Computed values

HSE06 run on Ag2NiF6 (C2/m) finished: electronic band gap at the HSE06 level = 1.35 eV